BaSiH in Cmcm | r2SCAN | net magnetic moment μ: 0.00 Bohr magnetons per atom
Ruddlesden-Popper barium orthoplumbate | HSE06 | computed direct gap Eg^dir: 3.28 eV | volumetric mass density: 7.37 g/cm3 [experiment: density 7.34 g/cm³ (tetragonal)]
ZrBeB in Pmma | r2SCAN | formation enthalpy: -0.61 eV per atom
GaPH2Br2 in C2221 | r2SCAN | V/N: 24.5 Å3/atom